{"formula": "Sc6As2PSe3", "sg": "C2/m", "case": "+2.4% uniaxial strain along [100]", "xc": "HSE03", "average DOS within approximately ±0.4 eV of the Fermi level [states/eV per atom]": 0.346, "E(ε) − E(0) [meV/atom]": 5.149, "uniaxial stress σ (positive in tension) [GPa]": 3.454}
{"formula": "Al2BaSe2Te2", "sg": "Cccm", "case": "uniaxial strain ε = +1% along [100]", "xc": "r2SCAN meta-GGA", "length of lattice vector a [Å]": 6.585, "b [Å]": 11.86, "lattice parameter c [Å]": 11.90, "density [g/cc]": 4.321, "nearest-neighbor distance averaged over all atoms [Å]": 2.628, "min. Ba–1NN distance [Å]": 3.531}
{"formula": "Ag2ScBO4", "sg": "I-4", "xc": "CAM-B3LYP", "calculated direct band gap [eV]": 6.153}
{"formula": "Hf3NbC4", "sg": "Pmmm", "xc": "MACE-MPA-0 (machine-learned potential)", "compression modulus [GPa]": 294}